Computed values

DFT (r2SCAN) gives K2RuO3(OH)2 (#19) a G of 13.8 GPa, an elastic modulus (E) of 36.0 GPa, a ν of 0.30, a D_calc of 3.10 g/cc, a modulus of hydrostatic compression of 30.4 GPa and a universal anisotropy factor AU of 0.35.

hybrid DFT (HSE06) gives Ta2CoIrSn2 (#6) a calculated minimum direct band gap of 1.50 eV, a calculated band gap including spin-orbit coupling of 1.35 eV and a calculated minimum vertical band gap in the presence of SOC of 1.46 eV.

r2SCAN+U predicts that ZnNiPdO4 (Imma) has a magnetization M of 0.00 μB/atom.

DFT (r2SCAN) gives Ca7SnGe2N2 (Cmmm) a nearest-neighbour bond length d(Ca–N) of 2.26 angstrom, a shortest Ge–Ge bond length of 2.92 angstrom and a nearest-neighbour bond length d(Ca–Sn) of 3.35 angstrom.